First-principles data

At the PBEsol level, self-diffusion along a symmetrical (10-12)[1-210] tilt grain boundary in hexagonal close-packed ruthenium (remark: the same calculation in r2SCAN missed its lab check; may depend on the cell's width) shows a migration barrier of the Ru self-interstitial (along [10-1-1]) of 1.34 eV.